compound & system & functional & remark & distance from Co to its nearest atom [Å] \\
\hline
Co interstitial in a-In$_{2}$O$_{3}$ & q = -1, average of the lowest-energy sites of the cells & DFT (r2SCAN) & this method missed its lab check; a learned potential made the glass; charge or spin leaves the guest in some cells & 1.88 \\